First-principles data

Calculations on Pb2HfSnO6 [P4mm] with PBEsol yield a volume of 13.9 Å³ per atom.